First-principles data

We ran r²SCAN on Al on the Co site at the coincidence interface between CoAl(110) and Si-terminated 3C-SiC(111) (antisite occupying an Co site 1.2 Å from the interface plane, one per 0.90 nm², surface cells matched 8:11, rotated by 12.4°, SiC strained 3.1% and -3.3%) (remark: not checked against measurements; an idealized interface, with no sites tried inside the SiC; the host has moments that may be an artifact; may not be fully relaxed; the interface was relaxed in a higher electronic state) and found that its segregation energy from a substitutional site in bulk CoAl (negative if bound) is -0.63 eV.